At the PET-OMAD-S+D3(BJ) (machine-learned potential) level, triclinic C10H4N2S2 [P-1, No. 2] (at 4 GPa) (remark: without LO-TO splitting) shows a highest-frequency Γ mode without LO–TO splitting of 3148 cm^-1. At the PBEsol level, rhombohedral Hg2Mg3S4Se [R3m, No. 160] (+1.5% shear strain between [11-20] and [0001]) shows a harmonic mean of the directional hole effective masses of 0.248 mₑ, a strain energy Es of 0.248 meV/atom and a shear stress σs of 0.219 GPa.